Calculated properties

wolframite nickel tungstate (110) (film 3.5 angstroms in thickness) was studied in r²SCAN (remark: not the ground state; doubtful: this method may have relaxed the cell to another structure than the given one), where its electron affinity χ equals 5.58 eV.